Simulation summary

* WAlCu [I4mm, no. 107]: vdW-DF-cx electronic density of states near the Fermi level (within about 0.2 eV) 0.422 states/eV per atom, mean Fermi speed 5.106 10⁵ m/s
* L12 Ni3Sn, +1% biaxial strain in (001), no Poisson relaxation: HSE06 (remark: doubtful: the average over energy may be far from the value at the Fermi level itself, and can even change the other way) electronic density of states near the Fermi level (within about 0.2 eV) 0.388 states/eV per atom
* GdPd3B [Pm-3m, no. 221]: PBEsol+SOC electronic density of states near the Fermi level (within about 0.2 eV) 0.778 states/eV per atom
* CoNi [Pm-3m, no. 221]: PBEsol electronic density of states near the Fermi level (within about 0.2 eV) 1.746 states/eV per atom, mean Fermi speed 2.073 10⁵ m/s, spin polarization around the Fermi energy -84.04 %, maximum site-projected spin moment 1.693 μB, structural energy difference relative to the P4/nmm form 175.1 meV per atom; vs measured: CoNi (Fm-3m): ordered moment 1.8 μB (for Co, neutron diffraction)